At the r2SCAN+D3(BJ)-ATM level, a neutral zinc monovacancy (VZn) (site 4 of 5) in ordered Cd0.375Zn0.625S0.625Se0.375 (Cm, monoclinic) (32-atom simulation cell, with respect to the elemental phases) shows an energy of formation of 4.37 eV.
According to r²SCAN, a neutral copper monovacancy (VCu) (next to 4 As, 2 Cu and 8 Pd) in palladium copper arsenide (Pd4Cu3As) (I4/mmm, tetragonal) (32-atom simulation cell, with respect to the elemental phases) has an energy of formation of 0.15 eV.
According to PET-OMAD-S+D3(BJ) (machine-learned potential), a neutral indium monovacancy (VIn) (site 4 of 5) in indium aluminum arsenide (In5AlAs6) (Pm, monoclinic) (24-atom simulation cell, with respect to the elemental phases) has an energy of formation of 3.18 eV.
According to optB88-vdW, a neutral germanium monovacancy (VGe) (9-fold site) in barium palladium germanide (BaPd6Ge4) (P-6m2, hexagonal) (33-atom simulation cell, with respect to the elemental phases) (remark: doubtful: it includes the strain energy of another functional's geometry) has an energy of formation of 1.32 eV.
According to r²SCAN, a neutral palladium monovacancy (VPd) (site 1 of 3) in palladium telluride (Pd5Te) (Cmmm, orthorhombic) (36-site supercell, μ_Pd at the Pd-rich limit) has an energy of formation of 0.08 eV.
At the PBEsol level, a neutral oxygen monovacancy (VO) (next to 2 Sn and 1 Zr) in ordered Hf0.5Zr0.5SnO4 (Pm, monoclinic) (24-atom simulation cell, with respect to the elemental phases) shows an energy of formation of 3.81 eV.
According to r²SCAN, a neutral Be vacancy (12-fold site) in Be12W (I4/mmm) (52-atom cell, W-rich) has an energy of formation of 1.65 eV.
At the PBEsol level, a neutral niobium monovacancy (VNb) in ordered Na0.5Li0.5NbSe2 (P-3m1, trigonal) (32-atom simulation cell, with respect to the elemental phases) shows an energy of formation of 4.24 eV.